Computed values

Task: estimate the LAK ΔSCF on r2SCAN geometries result for an In atom (neighbours O at 2.03, 2.04, 2.20 and 2.22 Å; nearest metal In at 3.27 Å; 2.3 Å from the defect) at an O vacancy (charge +2; the missing O was bonded to 3 In; nearest metals In at 2.2 Å, In at 2.3 Å, In at 2.6 Å, Ga at 3.3 Å and Zn at 3.7 Å) in low-density a-InGaZnO4 (ρ = 4.75 g/cm³) (remark: not checked against measurements; a learned potential made the glass; includes a lasting rearrangement of the glass; without the cell's charged background, about 0.2 eV higher per unit of positive charge).
Answer: In 3d XPS binding energy shift vs. the mean over In atoms in the defect-free film 1.06 eV

Task: estimate the HSE06 ΔSCF on r2SCAN geometries result for Ga on In's site next to interstitial O in bixbyite In2O3 [Ia-3] (charge 0, on the In site with 6 O at 2.13 to 2.23 Å, atom: In with 7 O at 2.15 to 2.27 Å, 2.3 Å from the defect) (remark: such values missed their lab check, which had only other elements).
Answer: In 3d core-level shift relative to the same site in the perfect crystal 0.01 eV and In 3d core-level shift with respect to the site-averaged pristine bulk value 0.03 eV